- protolytic elimination of HCl from WCl5 + CH3CH2OH to form W(CH3CH2O)Cl4 in the gas phase: transition-state theory with Eckart tunneling on ωB97M-V//ωB97X-D3(BJ) (remark: this method missed its lab check on rates; overstated, as the saddle lies below the reactants; strong spin-orbit coupling is left out) log10 of the reaction probability per collision (100 °C, high-pressure limit) -3.2, log10 of the reaction probability per collision (200 °C, high-pressure limit) -3.7, log10 of the reaction probability per collision (300 °C, high-pressure limit) -3.9, log10 of the reaction probability per collision (400 °C, high-pressure limit) -4.1
- the gas-phase ligand exchange AlH(CH3)Cl + SiH4 → AlH2Cl + SiH3CH3: transition-state theory with Eckart tunneling on ωB97M-V//ωB97X-D3(BJ) (remark: not checked against measurements) log10 of the reaction probability per collision (100 °C, high-pressure limit) -19.5, log10 of the reaction probability per collision (200 °C, high-pressure limit) -16.4, log10 of the reaction probability per collision (300 °C, high-pressure limit) -14.4, log10 of the reaction probability per collision (400 °C, high-pressure limit) -12.9
- protolytic elimination of HF from RuOClF3 + HCl to form RuOCl2F2 in the gas phase: transition-state theory with Eckart tunneling on ωB97M-V//ωB97X-D3(BJ) (remark: this method missed its lab check on rates) log10 of the reaction probability per collision (100 °C, high-pressure limit) -9.9, log10 of the reaction probability per collision (200 °C, high-pressure limit) -8.7, log10 of the reaction probability per collision (300 °C, high-pressure limit) -7.9, log10 of the reaction probability per collision (400 °C, high-pressure limit) -7.4
- the gas-phase abstraction Cu(P(CH3)3)(acac) + O → Cu(P(CH2)(CH3)2)(acac) + OH, acac: acetylacetonate: transition-state theory with Eckart tunneling on ωB97M-V//ωB97X-D3(BJ) (remark: not checked against measurements; in ωB97M-V at 300 °C it's limited by collisions, so only an upper bound; overstated, as the saddle lies below the reactants; the pair may be trapped as a complex) log10 of the reaction probability per collision (100 °C, high-pressure limit) 0.0, log10 of the reaction probability per collision (200 °C, high-pressure limit) 0.0, log10 of the reaction probability per collision (300 °C, high-pressure limit) 0.0, log10 of the reaction probability per collision (400 °C, high-pressure limit) 0.0
- gas-phase formation of SiH3F and AlH2F from SiH2F2 and AlH3 via ligand exchange: transition-state theory with Eckart tunneling on ωB97M-V//ωB97X-D3(BJ) (remark: not checked against measurements; overstated, as the saddle lies below the reactants) log10 of the reaction probability per collision (100 °C, high-pressure limit) -3.2, log10 of the reaction probability per collision (200 °C, high-pressure limit) -3.4, log10 of the reaction probability per collision (300 °C, high-pressure limit) -3.5, log10 of the reaction probability per collision (400 °C, high-pressure limit) -3.5
- gas-phase reaction WOCl4 + HN(CH3)2 → WO(N(CH3)2)Cl3 + HCl: transition-state theory with Eckart tunneling on ωB97M-V//ωB97X-D3(BJ) (remark: this method missed its lab check on rates) log10 of the reaction probability per collision (100 °C, high-pressure limit) -9.3, log10 of the reaction probability per collision (200 °C, high-pressure limit) -8.5, log10 of the reaction probability per collision (300 °C, high-pressure limit) -7.9, log10 of the reaction probability per collision (400 °C, high-pressure limit) -7.5
- gas-phase insertion Pt(MeCp)(CH3)3 + GeH2 → Pt(GeH2CH3)(MeCp)(CH3)2: transition-state theory with Eckart tunneling on ωB97M-V//ωB97X-D3(BJ) (remark: this method missed its lab check on rates; part of the path wasn't followed, so the barrier may be higher; overstated, as the saddle lies below the reactants; may be far slower at low pressure) log10 of the reaction probability per collision (100 °C, high-pressure limit) -5.1, log10 of the reaction probability per collision (200 °C, high-pressure limit) -5.0, log10 of the reaction probability per collision (300 °C, high-pressure limit) -5.0, log10 of the reaction probability per collision (400 °C, high-pressure limit) -4.9
- gas-phase formation of WHF5 and GeH3F from WF6 and GeH4 via ligand exchange: transition-state theory with Eckart tunneling on ωB97M-V//ωB97X-D3(BJ) (remark: not checked against measurements) log10 of the reaction probability per collision (100 °C, high-pressure limit) -23.0, log10 of the reaction probability per collision (200 °C, high-pressure limit) -18.8, log10 of the reaction probability per collision (300 °C, high-pressure limit) -16.1, log10 of the reaction probability per collision (400 °C, high-pressure limit) -14.2